Computed values

ZnSbP (P3m1, no. 156) by DFT-r2SCAN → calculated band gap 0.0 eV
Mg2VO3 (Immm, no. 71) by DFT-HSE06 → volume 10 Å³ per atom
Bi2S2Te (Immm) by DFT-PBEsol → bulk modulus 39 GPa
VRu2Ga (P4/mmm, no. 123) by TPSS (remark: doubtful: it includes the strain energy of another functional's geometry) → energy relative to the Fm-3m order 49.95 meV/atom
LaPdSi2 (Cmcm, no. 63), (001) biaxial strain, ε = +2.25% by DFT-r2SCAN → volume 20 Å³ per atom
Cr2S2ClI (Pmm2, no. 25) by DFT-HSE06 → net magnetic moment 1.0 μB per atom
C4H20B4Br2N2O6 (P-1, no. 2), at 3 gigapascals by rVV10 → calculated band gap 3.5 eV
GeSSe (Ima2, no. 46) by r²SCAN+rVV10 → volume 28 Å³ per atom
TaRhCoZn (F-43m) by DFT-PBEsol (remark: doubtful: the cell is unstable against strain in DFT) → elastic constant C11 206.3 GPa, elastic constant C12 233.7 GPa, elastic constant C44 109.0 GPa
BaCaCu8P4 (C2/m, no. 12), (100) biaxial strain, ε = -0.75% by PET-OMat-S (machine-learned potential) → volume 16 Å³ per atom
Ge3Si3C2 (Pm), +1.5% biaxial strain in the (001) plane, other dimensions held by PET-MAD-S 1.6 (machine-learned potential) → energy relative to the unstrained cell 6.153 meV/atom, mean in-plane stress, positive in tension 3.921 GPa
CeNiSi (I41md, no. 109) by PBEsol+SOC → density of states within about 0.2 eV of the Fermi level 1.577 states/eV per atom